TiO2 (space group P3121, trigonal)
functional: DFT (PBEsol)
remark: doubtful
orientationally averaged effective hole mass (harmonic average): 1.692 m0
measured: TiO2 (anatase, I41/amd): hole mass 0.8 m_e (298 K)

NaGaS2 (space group I-42d, tetragonal)
functional: DFT (r2SCAN)
orientationally averaged effective hole mass (harmonic average): 0.685 m0